First-principles data

atomic Br adsorbed on Sc/Si-terminated ScSi(010) (axes c < a < b); rev-vdW-DF2; closest Br(ads)–Sc(surf) contact 2.79 Å
Ge(100)-(2×1), with one OH and one H on each dimer, and every OH on the same side of the row, recoil ejection of GeH from the surface, kick along the outward normal to the group GeH as a whole, which has 3 Ge-Ge bonds to the surface and whose Ge lies 2.12 Å below the highest atom, 1.28 nm² cell at 0 K, one trajectory after a recoil of 8.223 eV; r2SCAN molecular dynamics; magnetic moment enclosed by the atom-centred spheres of the GeH at a simulation time of 124.71 fs 0.22 μ_B; magnetic moment enclosed by the atom-centred spheres of the GeH at a simulation time of 154.81 fs 0.33 μ_B; magnetic moment enclosed by the atom-centred spheres of the GeH at a simulation time of 187.88 fs 0.32 μ_B
amorphous SiO2 with 4.1 × 10¹⁴ F atoms/cm², etch step (*O)SiF3 + COF2(g) → *OCOF + SiF4(g) (COF2 breaking the last Si-O back bond; once the site has reacted with 2 HF), Si site with initial Si-F bond lengths of 1.56, 1.57 and 1.57 Å and Si-O of 1.60 Å, cleavage of the 1.60 Å bond, 1.45 nm² surface cell; transition-state theory on HSE06-D3(BJ)//r2SCAN+rVV10 with a CCSD(T) cluster correction (remark: r2SCAN+rVV10 missed its lab check on barriers; one patch of a glass that a learned potential made; one site of one small amorphous model; the surface is metastable, as it has a lower form); log10 of the reaction rate per free site in s⁻¹ from the gas phase at 1 Torr and 25 °C -41.1; log10 of the reaction rate per free site in s⁻¹ from the gas phase at 1 Torr and 250 °C -23.7; log10 of the reaction rate per free site in s⁻¹ from the gas phase at 1 Torr and 600 °C -14.3; log10(k/s⁻¹) for barrier crossing from the adsorbed state at 25 °C -34.8; log10(k/s⁻¹) for barrier crossing from the adsorbed state at 250 °C -15.6; log10(k/s⁻¹) for barrier crossing from the adsorbed state at 600 °C -5.3
Ru(dmbd)(CO)3* → Ru(CH3C(CH)C(CH2)CH3)(CO)3* + H* step on a ruthenium(10-15) surface precovered with 5.9 CO per nm², 1.69 nm² cell, dmbd: 2,3-dimethylbutadiene; r2SCAN+rVV10//rev-vdW-DF2 (remark: the same calculation in rev-vdW-DF2 missed its lab check on clean surfaces' barriers); activation energy (Ea) relative to the adsorbed reactant state 0.79 eV